{"formula": "β-Ga2O3", "case": "nickel-for-gallium substitution, charge 0, spin 1/2, on the Ga site with 6 O at a mean 2.00 Å, about C1 symmetry, nucleus: Ga with 6 O at 1.90 to 2.12 Å, 3.04 Å from the atom with the most spin", "xc": "HSE06", "remark": "the isotropic part lacks core polarization", "A_iso(⁶⁹Ga) [MHz]": -13.0, "axial hyperfine coupling constant b of ⁶⁹Ga (with A∥ = a + 2b) [MHz]": -0.59}
{"formula": "perovskite (BaTiO3)_8 containing 1 Ti-site Ga and 1 O-site F", "case": "lowest-energy configuration found, zero stress, space group Cm, pseudocubic axes with a ≤ b ≤ c", "xc": "r²SCAN+rVV10", "remark": "not checked against measurements", "unit-cell edge length a [angstrom]": 3.968, "b-axis lattice constant [angstrom]": 3.968, "unit cell parameter c [angstrom]": 4.075, "V per formula unit [Å3]": 64.16, "⟨B–X–B⟩ angle (B = octahedral cation, X = bridging anion) [°]": 174.0, "max(abs(α − 90°), abs(β − 90°), abs(γ − 90°)) [°]": 0.1}
{"formula": "PF* → F* + P* on Rh(111)", "xc": "r²SCAN+rVV10//rev-vdW-DF2", "remark": "the same calculation in rev-vdW-DF2 missed its lab check; the slab's lower magnetic state isn't used", "energy barrier for the surface reaction from the adsorbed initial state [eV]": 1.13}
{"formula": "S substituting for Mo at the coincidence interface of tetragonal MoSi2(110) with β-Si3N4(0001)", "case": "one solute atom per 0.53 nm², matched at 3:1 surface cells, rotated by 29.9°, Si3N4 strained by 3.1% and 2.8%", "xc": "PBEsol", "remark": "the same calculation in r2SCAN missed its lab check; an idealized interface, with no sites tried inside the Si3N4; the fracture surfaces are metastable; includes a transfer of charge that parted faces wouldn't have", "ΔW_sep per solute atom (Rice-Wang), solute on the Si3N4 fracture surface, negative for embrittlement [eV]": 0.38}
{"formula": "O interstitial in amorphous Ga-Zn-O (Ga:Zn = 5:1)", "case": "site relaxing to a peroxide at q = 0, d(O–Ga) = 1.94, 2.03 Å on the first O and 1.91, 2.08 Å on the second, E_F = E_CBM, μ_O = ½E(O2)", "xc": "HSE06 (relaxed in HSE06)", "remark": "a learned potential made the glass; not checked against measurements, and a related check on crystals missed; one site in one model", "formation energy of the defect in the 0 charge state [eV]": 1.21, "formation energy of the defect in the -2 charge state [eV]": -2.44}
{"formula": "gas-phase reaction Hf(NHMe)4 → HfH(NHMe)3 + HN=CH2", "xc": "PBE0-D3(BJ)", "size of the imaginary frequency along the reaction coordinate at the transition state [cm-1]": 74, "breaking C-H bond length in the transition state [angstrom]": 2.122, "breaking Hf-N bond length in the transition state [angstrom]": 2.485, "Hf···H separation in the TS structure for the nascent bond [angstrom]": 1.921}
{"formula": "Ta2N", "sg": "#164", "case": "random vacancies on the Ta sublattice, c = 3.0/100 per lattice site, or 5% relative to Ta sites only", "xc": "PBEsol", "typical nearest-neighbor distance d(N–N) [angstrom]": 3.04, "typical separation of N from its nearest Ta neighbour [angstrom]": 2.14, "typical nearest-neighbor distance d(Ta–Ta) [angstrom]": 2.93}
{"formula": "bare, unpassivated (110) NiAl", "case": "surface Al atom (bonded to 6 Ni and 3 Al, and to F of the adsorbate; 0.1 Å above the adsorbate-free surface's top heavy atom) beside reacted CF2 (split into CF (on Al and Ni) and F (on Al)), θ = 1.08 nm⁻²", "xc": "RPBE ΔSCF on r²SCAN+rVV10 geometries", "remark": "its lab check passed, but had no case like this; other products may be lower", "E_B(Al 2p3/2) − E_B(substrate Al 2p3/2) [eV]": 0.46}
{"formula": "H interstitial in amorphous Ga-Zn-O (Ga:Zn = 1:1)", "case": "sample-averaged value", "xc": "DD-PBE0 + transition-state theory with r²SCAN prefactors", "remark": "a learned potential made the glass; the activation energy is too high, to judge by measurements", "lg(D / cm² s⁻¹) at 100 °C, Fermi level at E_C, with trapping at charge -1": -27.6, "lg(D / cm² s⁻¹) at 200 °C, Fermi level at E_C, with trapping at charge -1": -22.0, "lg(D / cm² s⁻¹) at 300 °C, Fermi level at E_C, with trapping at charge -1": -18.3, "lg(D / cm² s⁻¹) at 400 °C, Fermi level at E_C, with trapping at charge -1": -15.7}
{"formula": "zinc-blende GaAs", "sg": "F-43m", "case": "vacancy of As next to a vacancy of Ga, charge -1, spin 1/2, about Cs symmetry, nucleus: As with 4 Ga at 2.45 to 2.47 Å, 2.47 Å from the atom with the most spin", "xc": "HSE06", "remark": "this charge is never the stable one; the isotropic part lacks core polarization; in a test radical the isotropic part was over 25% off the all-electron value", "Fermi contact hyperfine constant of ⁷⁵As [MHz]": 71.0, "⁷⁵As anisotropic hyperfine constant b (A∥ = a + 2b) [MHz]": 17.2}
{"formula": "CH3I* → CH3* + I* on Si-terminated TiSi(210) (b < c < a)", "xc": "r²SCAN+rVV10//rev-vdW-DF2", "remark": "the same calculation in rev-vdW-DF2 missed its lab check", "energy barrier for the surface reaction from the adsorbed initial state [eV]": 0.83, "E_TS − E(gas-phase reactant) [eV]": -0.13}
{"formula": "surface-hydroxylated alpha-Al2O3(0001) with bridged OH groups at an areal density of 15.3 nm⁻²", "case": "ordered monolayer of the aminosilane C22H49NSi (O-H* + R-SiMe2(NMe2) → O-SiMe2R* + HNMe2, R = octadecyl), 2.04 molecules/nm², 2 per cell", "xc": "rev-vdW-DF2", "remark": "this kind of calculation missed its lab check", "adlayer thickness from the outermost atom of the uncoated surface to that of the adsorbates, disregarding hydrogen [angstrom]": 11.8}
{"formula": "pristine NiSi(010) in the Pnma setting with b as the smallest lattice parameter", "case": "surface Ni atom (bonded to 5 Si, and to Ta of the adsorbate; 0.2 Å below the adsorbate-free surface's top heavy atom) beside reacted TaCl5 (split into Cl3Ta (on Ni and Si) and 2 × Cl (on Si)), θ = 0.89 nm⁻²", "xc": "r²SCAN on r²SCAN+rVV10 geometries", "remark": "the thin slab distorts; the surface is metastable, as it has a lower form; other products may be lower", "Bader atomic charge q(Ni) in the electronic ground state [e]": -0.54, "Bader charge on core-ionised Ni, counting the hole's positive charge [e]": -0.18}
{"formula": "Mo(110) (clean surface)", "case": "reaction MoCl5 → MoCl4* + Cl* at a full inhibitor layer of pyrrole (bound by pyrrole → C4H4N* + ½ H2; 4.6 per nm²), less one molecule per cell,, supercell area 1.54 nm², p_gas = 10 Pa", "xc": "transition-state theory on optB88-vdW//r²SCAN+rVV10", "remark": "not checked against measurements; other bonds change too; the inhibitors move aside, over an unknown barrier; the product can fall back, so it assumes a further step that takes 1 s; with estimated vibrations", "log10 of the site-normalised net rate (s⁻¹) at 250 °C, parallel reactions not considered": 1.0, "log10 of the site-normalised net rate (s⁻¹) at 400 °C, parallel reactions not considered": 0.8, "log10 of the site-normalised net rate (s⁻¹) at 550 °C, parallel reactions not considered": 0.6}
{"formula": "otherwise H-covered Ge(001)-2×1", "case": "reaction Si3H8(g) → Si2H5* + SiH3* (dissociative adsorption) at the two atoms of one dimer (bare Ge and bare Ge), 2.56 nm² cell", "xc": "rev-vdW-DF2//r²SCAN+rVV10", "remark": "not checked against measurements", "ΔE_ads before reaction (negative if bound) [eV]": -0.47, "reaction energy at the most stable site found, from separated reactants to product [eV]": -1.87}
{"formula": "AlPtLu", "sg": "#62", "case": "r2SCAN-relaxed structure, b < a < c", "xc": "HSE06", "G/A (ballistic) across (001) [×10¹⁵ S/m²]": 0.299, "G/A (ballistic) across (100) [×10¹⁵ S/m²]": 0.400, "G/A (ballistic) across (010) [×10¹⁵ S/m²]": 0.424, "G/A (ballistic) across (110) [×10¹⁵ S/m²]": 0.436, "G/A (ballistic) across (101) [×10¹⁵ S/m²]": 0.397, "G/A (ballistic) across (011) [×10¹⁵ S/m²]": 0.411}